DFT results

With DFT-r2SCAN, we obtain for the 121Sb Mössbauer resonance in V$_2$BaSbO$_8$ (space group P$\bar{3}$, #147) an antimony isomer shift referenced to InSb of 2.71 mm/s, a nuclear quadrupole coupling constant of antimony of 1.49 mm/s, an EFG V$_{zz}$ (Sb) of -3.40 ×10²¹ V/m² and an asymmetry parameter of the electric field gradient at Sb of 0.00. With r2SCAN+rVV10, we obtain for the 121Sb Mössbauer resonance in Tl$_5$SbS$_6$ (space group C2/m, #12) an antimony isomer shift referenced to InSb of -8.40 mm/s, a nuclear quadrupole coupling constant of antimony of -0.72 mm/s, an EFG V$_{zz}$ (Sb) of 1.64 ×10²¹ V/m² and an asymmetry parameter of the electric field gradient at Sb of 0.32. With r2SCAN+rVV10, we obtain for the 121Sb Mössbauer spectrum of Li1 Rb2 S4 Sb1 (space group Fddd, no. 70) an antimony isomer shift referenced to InSb of 3.19 mm/s, a nuclear quadrupole coupling constant of antimony of -0.90 mm/s, an EFG V$_{zz}$ (Sb) of 2.05 ×10²¹ V/m² and an asymmetry parameter of the electric field gradient at Sb of 0.95. Calculations on the 121Sb Mössbauer resonance in SbH (space group C2/m, #12) with r2SCAN+rVV10 yield an antimony isomer shift referenced to InSb of -2.37 mm/s, a nuclear quadrupole coupling constant of antimony of 6.00 mm/s, an EFG V$_{zz}$ (Sb) of -13.7 ×10²¹ V/m² and an asymmetry parameter of the electric field gradient at Sb of 0.02.